Simulation summary

Calculations on an O atom (neighbours Ga at 1.94 Å (which has 4 O), Ga at 1.98 Å (4 O), Zn at 2.03 Å (4 O), In at 2.32 Å (4 O); 3.52 Å from the defect) at an O vacancy holding one H (charge 0; as H on metal; the missing O was bonded to 1 In and 2 Ga; nearest metals Ga at 1.7 Å, In at 2.3 Å, Ga at 2.5 Å, Ga at 3.5 Å and Zn at 3.6 Å) in low-density amorphous InGaZnO₄ (5.53 g/cm³) with LAK on r2SCAN geometries (remark: not checked against measurements; a learned potential made the glass; it may ionize in a larger cell; this form is never the stable one in HSE06) yield an oxygen-17 isotropic hyperfine coupling (HFC) of -106 MHz, a smallest-magnitude principal value of the ¹⁷O hyperfine tensor of -95.0 MHz, a ¹⁷O hyperfine principal value (intermediate in magnitude) of -95.0 MHz and a ¹⁷O hyperfine coupling A_zz (largest-magnitude principal value) of -128 MHz.

Calculations on the gas-phase ion-pair formation e⁻ + Mo(O)EtCl → Mo(O)Et⁺ (rearranged) + Cl⁻ + e⁻ with B2GP-PLYP-D3(BJ)//ωB97X-D3(BJ) (remark: not checked against measurements; a ground state's spin is unsure) yield a thermochemical onset at 0 K of 8.32 eV.

Calculations on the Ru/o-Hf₀.₅Zr₀.₅O₂/Ru stack in short circuit ((111)-oriented Pca2_1 film, (0001)-oriented metal) (single-domain ordered-alloy slab with 6 cation planes, hexagonal close-packed ruthenium strained to match it, abrupt contacts, P = 0 for cubic fluorite, oxygen excess of 1/4 per outermost cation at the top contact, P directed away from it) with RPBE on r2SCAN+rVV10 geometries (remark: not checked against measurements; includes any change in the interface's reconstruction) yield an oxidation energy of the stoichiometric interface (relative to O₂ at 0 K, uncorrected) of -1.70 eV per O added.

With rev-vdW-DF2, we obtain for outward diffusion of N at the Si-terminated hexagonal MoSi2(10-11) surface (1.4 N atoms/nm², from the most stable subsurface site within 2.15 Å of the surface to the most stable surface site) (remark: not checked against measurements) an overall barrier height excluding zero-point energy of 0.17 eV, a barrier zero-point correction ΔZPE of -0.03 eV and an attempt frequency at 300 °C of 7.7e+12 s⁻¹.

With ωB97M-V//r2SCAN+rVV10, we obtain for the reaction Ga* + 3 F* + 2 CO(g) → Ga vacancy + GaF3(CO)2(g) at a top Ga atom (originally bonded to 3 F and 2 O) on fluorinated β-Ga₂O₃(010) with 11.6×10¹⁴ F/cm² (1.37 nm² supercell) (remark: not checked against measurements; the surface is metastable, as it has a lower form) a ΔE_overall per atom removed of 4.07 eV.

With harmonic transition-state theory on rev-vdW-DF2, we obtain for H₂(ads) + I(ads) → HI(ads) + H(ads) on Si-terminated Mo₃Si(110) (remark: this method missed its lab check on barriers) a common logarithm of the rate constant of the forward reaction in s⁻¹ per site, at 200 °C and unit coverages of 1.1, a common logarithm of the rate constant of the forward reaction in s⁻¹ per site, at 300 °C and unit coverages of 3.2, a common logarithm of the rate constant of the forward reaction in s⁻¹ per site, at 400 °C and unit coverages of 4.8 and a 300 °C reverse rate constant per site at unit coverages, log10(k/s⁻¹) of 13.1.

With HSE06 on r2SCAN geometries, we obtain for an H atom (of a hydroxyl; nearest O at 0.967 and 2.74 Å; its O has Zn at 1.94 Å (which has 4 O), Zn at 2.14 Å (5 O), Zn at 2.16 Å (4 O)) at interstitial H (charge +1; as a hydroxyl; nearest metals Zn at 2.5 Å, Zn at 2.6 Å, Zn at 2.6 Å, Zn at 2.9 Å and Zn at 3.0 Å) in amorphous phase of In-Ga-Zn-O with 1:1:2 cation stoichiometry (remark: such values missed their lab check, which had only other elements; a learned potential made the glass; includes a lasting rearrangement of the glass) a nuclear quadrupole coupling constant C_Q of ²H of 0.301 MHz and an EFG asymmetry parameter η of 0.03.

Calculations on NbBr₅ adsorbate on NbSi₂(10-12), Si-terminated with detailed balance with unit sticking on optB88-vdW//rev-vdW-DF2 (remark: the same calculation in rev-vdW-DF2 missed its lab check on binding energies; some starts fell apart, so it may be short-lived) yield a desorption rate constant at 200 °C, log10(k/s⁻¹) of -10.2, a desorption rate constant at 300 °C, log10(k/s⁻¹) of -5.3 and a desorption rate constant at 400 °C, log10(k/s⁻¹) of -1.9.

Calculations on one Al atom on free-standing monolayer 1T-PtSe2 with two Se vacancies, one in each face and as close as they can be with HSE06+rVV10 on r2SCAN+rVV10 geometries (remark: not checked against measurements; leaving the opening costs more) yield a penetration barrier through the sheet from the landing site of 0.90 eV.

Calculations on the first transition state in GaAs hydrolysis in liquid water, modeled as Ga-As bond breaking in the GaCl₂(H₂O)-AsH₂ cluster (3 further explicit waters, in pure water, hydrolysis; at this point: H transfer) with ωB97M-V/SMD//B3LYP-D4 yield a Wiberg bond index (WBI) for the Ga-As bond to the departing group of 0.82, an IAO-derived charge of the gallium center of 0.82 e and an IAO charge on the leaving As of 0.18 e.

Calculations on a Hf atom (in C7H12HfNO; bonded to O, N and 5 C, and to 2 O of the surface) of the adsorbed product of the step O-Hf(C5H5)(NMe2)2* + H2O → O-Hf(C5H5)(NMe2)(OH)* + HNMe2 (earlier: HfCp(NMe2)3 binds at O-H and loses NMe2 as HNMe2) on hydroxylated m-HfO₂(-111) slab with 2.3 singly coordinated and 2.3 bridge-bonded OH groups per nm² of surface (adsorbed at a surface density of 0.76 × 10¹⁴ per cm²) with r2SCAN ΔSCF on r2SCAN+rVV10 geometries (remark: its lab check passed, but had no case like this; the product may have lower forms; less sure for a transition metal in a compound) yield a binding energy offset of the hafnium 4f7/2 photoemission peak from the substrate's own peak of -0.11 eV, an initial-state Hf 4f7/2 chemical shift referenced to the substrate signal of -0.08 eV and a relaxation contribution to the Hf 4f7/2 chemical shift with respect to the substrate peak of -0.03 eV.

Calculations on w-ZnO:Be with Be at 16.7% of cation sites (unstressed, disorder represented by a single Zn₄₀Be₈O₄₈ quasirandom cell) with DFT (PBEsol) (remark: not checked against measurements) yield a unit-cell parameter a of 3.135 angstrom and a lattice parameter c of 5.067 angstrom.

With HSE06 (partly with r2SCAN force constants) + T-matrix and Boltzmann transport, we obtain for Zn replacing B in c-BAs (q = -1, defect density 1×10²⁰ cm⁻³, RTA at 300 K, without phonon-carrier scattering) (remark: the same calculation in r2SCAN missed its lab check on dopants that give free carriers) a phonon frequency f_50 at 50% of the accumulated κ_ph of 3.3 THz and a mean free path below which phonons carry 50% of the heat of 220 nm.

Calculations on gaseous InMe(NH2) (name: amido(methyl)indium) with CCSD(T)//ωB97X-D3(BJ) (remark: not checked against measurements) yield a vertical IE of 7.31 eV, an adiabatic ionization potential of 6.25 eV and a vertical electron affinity EA_v of 1.12 eV.

With CCSD(T)//ωB97X-D3(BJ), we obtain for the gas-phase dissociation PhNO2 → C6H4NO2 (SMILES O=[N+]([O-])c1[c]cccc1) + H (parent molecule: nitrobenzene) (remark: not checked against measurements) a 0 K bond dissociation energy of 4.92 eV.

Calculations on BF3 adsorbed on W(110), with half a layer of O in threefold hollows (2×1) (coverage 0.88 per nm², intact) with r2SCAN+rVV10 (remark: not checked against measurements) yield an adsorbate binding energy E_b (more negative = stronger binding) of -0.74 eV.

With LAK, we obtain for C-for-O substitution in a monoclinic HfO₂(001) stack with Ti₃AlC(001) electrodes on both sides (site coordinated to 2 Hf and 1 Ti, 1.5 Å from the electrode's surface plane at interface 1, 7.5×10¹³ cm⁻²) (remark: one site in one model; the defect moves or rebonds away from this site; far spins add noise; not checked against measurements) a formation energy at the electrode Fermi level, referenced to graphite and molecular O₂ of 4.64 eV.

Calculations on OAc⁻ formation via the gas-phase ion-pair process Co(OAc) + e → OAc⁻ + Co⁺ + e with ωB97M-V//ωB97X-D3(BJ) (remark: not checked against measurements) yield a thermochemical onset at 0 K of 8.12 eV.

Calculations on a single magnesium atom substituted into the ruthenium lattice 3.0 Å beneath the (10-10) face with r2SCAN+rVV10 on rescaled rev-vdW-DF2 geometries (remark: the same calculation in rev-vdW-DF2 missed its lab check on pure metals) yield a substitutional energy of Mg at the Ru site (μ_Mg and μ_Ru from the pure solids) of 0.65 eV and a segregation energy relative to the equivalent site 4.6 Å below the surface (negative if this site is favored) of -0.03 eV.

With r2SCAN+rVV10, we obtain for one CO molecule in P-doped silica glass (PSG, atomic P/Si = 1/8, Si₃₂P₄O₇₄ supercell) (at rest in the deepest energy well of a single cell, centered 2.76 Å from the closest atom of the undisturbed matrix, with a closest contact of 2.68 Å between C and O) (remark: the glass is a bond-switching model) a Bader charge q_mol of the molecule of -0.01 e, a length of the intramolecular bond (r_intra) of 1.137 angstrom, a maximum host-atom displacement of 0.12 angstrom and a deformation energy of the glass of 0.02 eV.

With r2SCAN meta-GGA, we obtain for a Pt vacancy in a stack of monoclinic HfO2(010) between Pt(111) electrodes (interface 1, first electrode layer from the oxide, 1 oxygen and 9 platinum neighbours, N = 9.4×10¹³ cm⁻²) (remark: one site in one model; only its sign was checked against measurements) a ΔSBH for electrons (positive = increase in effective work function) of 0.06 eV.

With ωB97M-V//ωB97X-D3(BJ), we obtain for gaseous InOF (name: fluorooxoindium) an O(2p) character of the hole left by vertical ionisation of 90 %, an In(5p) character of the hole left by vertical ionisation of 7 % and an rms radius of the hole orbital for vertical ionization of 1.1 angstrom.

Calculations on B2 TiRe (single-crystalline, specularity parameter p = 0, average over crystal orientations) with r2SCAN + a Boltzmann size-effect model (remark: not checked against measurements; its bulk resistivity comes from a calculation that missed its lab check) yield a 295 K resistivity of a 5 nm-thick film of 12.6 μΩ cm, a 295 K resistivity of a 10 nm-thick film of 9.67 μΩ cm, a 295 K resistivity of a 20 nm-thick film of 8.07 μΩ cm and a 295 K resistivity of a 50 nm-thick film of 7.12 μΩ cm.

Calculations on the reaction Si-H* + Ru(EtCp)(dmpd) → Si-Ru(dmpd)* + EtCpH (with further changes of bonds; Ru(EtCp)(dmpd) = (2,4-dimethylpentadienyl)(ethylcyclopentadienyl)ruthenium) on Si(100)-(2×1), with one H on each dimer atom (1.18 nm² cell) with optB88-vdW//r2SCAN+rVV10 (remark: not checked against measurements; other bonds change too) yield a ΔE_rxn (separated reactants → separated products) of 0.46 eV and a reaction energy for desorption of the gaseous product of 0.44 eV.

Calculations on Sr-site-substituted SrTiO₃ in the perovskite structure (4 Ca per 8 f.u.) (one quasi-random cell, (001) film clamped to the lattice of SrMoO3, space group Pm, pseudocubic axes a ≤ b) with DFT-LDA (remark: the same calculation in r2SCAN+rVV10 missed its lab check; the perovskite cell's tilts and polarity may come from its cation order; for one orientation of the dopants; the cell is polar, so this may be a frozen ferroelectric's response; r2SCAN+rVV10 missed a lab check of how strain shifts anatase's soft mode; omits the quantum motion that keeps real SrTiO3 non-polar) yield a frequency of the soft mode polarized along a of 171 cm⁻¹, an ω_soft (E ∥ b) of 69 cm⁻¹, a soft-mode frequency (E ∥ c) of 104 cm⁻¹, an a-axis soft-mode contribution normalized to the a-axis ionic dielectric constant of 0.10, a proportion of the ionic dielectric response along b arising from the soft phonon of 0.45 and a soft-mode fraction of the ionic dielectric constant along c of 0.18.

With rev-vdW-DF2 with spin-orbit coupling, we obtain for a 5-layer stack of BN in Ab Ca Ac Ba Ab stacking (sites lettered from the bottom, anions in capitals) (remark: not checked against measurements) a valence band maximum with respect to the top-side vacuum level, at 0.95 of the Γ→K distance of -6.040 eV, a share of the VBM partial charge density in layer 1 from the bottom of 0.00 %, a share of the VBM partial charge density in layer 2 from the bottom of 0.00 %, a share of the VBM partial charge density in layer 3 from the bottom of 0.00 %, a share of the VBM partial charge density in layer 4 from the bottom of 36 % and a share of the VBM partial charge density in layer 5 from the bottom of 63 %.

With HSE06 hybrid DFT, we obtain for an O atom (bonded to 2 Si at 1.65 to 1.69 Å with an angle of 153°; 2.8 Å from the defect's centre; 1.0 Å into the amorphous SiO2 from the Si/SiO2 interface at the channel's upper face) at a Si dangling bond (backed by three Si) (charge +1; 1.3 Å into the Si from the Si/SiO2 interface at the channel's upper face) in a stack of HfO2/nitrided SiO2 on Si(001) (remark: one small model of the interface) an O IAO charge (ground state) of -0.89 e.

Calculations on the TaF₄ + HF abstraction channel of the gas-phase H + TaF₅ reaction with PBE0-D3(BJ)//ωB97X-D3(BJ) (remark: the same calculation in ωB97M-V missed its lab check on transition metals' reaction enthalpies; strong spin-orbit coupling is left out) yield a H(products) − H(reactants) at 298 K of 13.7 kJ mol⁻¹.

With r2SCAN meta-GGA, we obtain for a Ga atom (neighbours O at 1.78, 1.82 and 1.83 Å; nearest metal Ga at 3.18 Å; 2.06 Å from the defect) at an O vacancy (charge +1; the missing O was bonded to 3 Ga; nearest metals Ga at 1.7 Å, Ga at 2.1 Å, Ga at 2.4 Å, Ga at 3.4 Å and In at 3.6 Å) in amorphous In-Ga-Zn oxide (In:Ga:Zn = 1:4:1) (remark: not checked against measurements; a learned potential made the glass; this method's Ga and In couplings were 30 to 70% too small in two measured radicals; the isotropic part lacks core polarization; this form is never the stable one in HSE06) an isotropic hyperfine parameter for ⁶⁹Ga of 858 MHz, a ⁶⁹Ga principal hyperfine coupling (smallest in magnitude) of 817 MHz, an intermediate-magnitude principal component of the gallium-69 hyperfine interaction of 818 MHz and a ⁶⁹Ga HFC tensor principal value of greatest magnitude of 937 MHz.

Calculations on the gas-phase reaction VI4 → VI3 + I with a collision-limit estimate on ωB97M-V//PBE0-D3(BJ) (remark: not checked against measurements; unsure, as CCSD(T) disagrees) yield an upper limit of log10 k∞ (k∞ in s⁻¹) at 200 °C of 3.2, an upper limit of log10 k∞ (k∞ in s⁻¹) at 300 °C of 5.7 and an upper limit of log10 k∞ (k∞ in s⁻¹) at 400 °C of 7.5.

Calculations on polar o-ZrO₂ with 6.25% of the cations replaced by La and 1.56% of the O sites left vacant as compensation ((001)-oriented film, ε = +2% (biaxial), one Zr₃₀La₂O₆₃ special quasirandom structure, monodomain, x1 along the long cell axis, x3 along P referenced to fluorite) with r2SCAN+rVV10 yield a clamped-ion contribution to the piezoelectric constant e33 of 0.57 C/m², an internal-strain contribution to the piezoelectric constant e33 of -2.80 C/m² and a clamped-ion C33 of 391 GPa.

With B2GP-PLYP-D3(BJ)//ωB97X-D3(BJ), we obtain for gaseous Zr(NCO)4 (name: tetrakis(isocyanato)zirconium) (remark: not checked against measurements) a vertical IE of 11.02 eV, an adiabatic ionization potential of 10.65 eV, a vertical electron affinity EA_v of 1.05 eV, an adiabatic electron affinity (EA_a) of 1.65 eV and a negative-ion vertical detachment energy of 2.46 eV.